{"formula": "a-SiO2 (4.1 F/nm²)", "case": "etch step (*O)SiF3 + *Si-F → *O-*Si + SiF4(g) (SiF4 leaving, with a neighbour's F; once the site has reacted with 2 HF), at the Si that starts bonded to F at 1.56, F at 1.57, F at 1.57 and O at 1.60 Å, whose 1.60 Å bond breaks, 1.45 nm² cell", "xc": "transition-state theory on r2SCAN+rVV10", "remark": "this method missed its lab check on barriers; one patch of a glass that a learned potential made; one site of one small amorphous model; the surface is metastable, as it has a lower form", "log10(k/s⁻¹) for barrier crossing at 25 °C": -45.5, "log10(k/s⁻¹) for barrier crossing at 250 °C": -21.2, "log10(k/s⁻¹) for barrier crossing at 600 °C": -8.2}